First-principles data

DFT-r2SCAN gives Ga2AlPS3 (Cm) a mean electron mass of 0.31 electron masses. DFT-r2SCAN gives In$_2$Sc$_2$BN$_5$ (R3m) a mean electron mass of 0.38 electron masses. DFT (LDA) gives C$_4$H$_5$ClN$_2$O$_4$ (P2$_1$/c) (pressurized to 4.5 GPa) a mean electron mass of 2.38 electron masses. r²SCAN+rVV10 gives Ge2H2Cl4 (P21/c) (remark: doubtful) a mean electron mass of 1.91 electron masses. GLLB-SC predicts that BeZn2Se2Te (P3m1) (+2.25% biaxial strain in the (10-10) plane) has a mean electron mass of 0.14 electron masses. HSE06+D3(BJ) predicts that C$_{32}$H$_{30}$O$_8$S$_2$ (P$\bar{1}$) (pressurized to 1 GPa) (remark: doubtful: the cell isn't fully relaxed) has a mean electron mass of 3.79 electron masses. DFT-PBEsol predicts that AlIn$_2$BN$_4$ (Pm) has a mean electron mass of 0.19 electron masses. DFT (LDA) predicts that HfBi$_2$BaO$_6$ (R3) has a mean electron mass of 1.01 electron masses. mBEEF predicts that Rb2LiI3Br6 (C2/m) has a mean electron mass of 1.05 electron masses. DFT-r2SCAN gives Ta$_2$LuYN$_4$O$_2$ (Fmm2) a mean electron mass of 0.46 electron masses. SCAN predicts that SnGe4SiN8 (I-4) has a mean electron mass of 0.22 electron masses. DFT-PBEsol gives Rb3TaTe4 (I-43m) (+3.6% biaxial strain in the (001) plane) a mean electron mass of 0.79 electron masses.